* Sn<sub>2</sub>CuAu<sub>3</sub>Sb<sub>2</sub> [P2/m], superlattice period 1 + 1: DFT-PBE calculated energy band gap 0.00 eV
* Ag4TiS4 [I-42m]: r2SCANh calculated energy band gap 2.17 eV
* Na<sub>2</sub>Cs<sub>2</sub>TeS [P4mm], superlattice period 1 + 1: DFT-PBEsol calculated energy band gap 1.92 eV
* SiGeN<sub>2</sub>O [Cm], superlattice period 2 + 2: PBE0@PBE calculated energy band gap 5.85 eV
* Ta4Nb2C3N3 [P-62m], 2 + 2 superlattice: r2SCAN+rVV10 calculated energy band gap 0.00 eV
* Sn<sub>2</sub>Pt<sub>3</sub>TeS [R3m]: SCAN calculated energy band gap 0.00 eV
* Sn<sub>2</sub>Pb<sub>2</sub>S<sub>2</sub>TeSe [Pmm2], superlattice period 1 + 1: rev-vdW-DF2 calculated energy band gap 0.00 eV
* bismuth telluride, 2D sheet, 2L, θ = 180°, Te atop Bi: hybrid DFT (HSE06) calculated energy band gap 0.97 eV